r2SCAN meta-GGA run on an extra O atom in amorphous TaC, mean over cells, at the most stable site (remark: a most stable site has a host atom moved to another place, and a lower one may have been missed; a learned potential made the glass) finished: number of host atoms coordinating O = 3.3
r²SCAN+rVV10 run on a single Pd adatom at a B step (with a triangular microfacet) of Rh(111) (remark: the slab's magnetism may be an artefact) finished: energy at the lower step edge relative to the terrace = -0.789 eV
rev-vdW-DF2 run on bare Ru(0001), band of the C-C stretch of CH3 bonded to C (2 modes per cell) at the reacting site after the step ZnEt2 → ZnEt* + Et*, 1.0 nm² cell (remark: not checked against measurements; the product may have lower forms) finished: out-of-plane IR intensity per cell = 2.9 km/mol
r²SCAN+rVV10 run on diamond(111), with one H on each top C atom, band of the rock of CH3 bonded to N (the 2nd highest in wavenumber of 4 such; 3 modes per cell) at the reacting site after the step C-H* + Hf(NMe2)4 → C-Hf(NMe2)3* + HNMe2, 0.9 nm² cell (remark: not checked against measurements; the product may have lower forms) finished: out-of-plane IR intensity per cell = 9.7 km/mol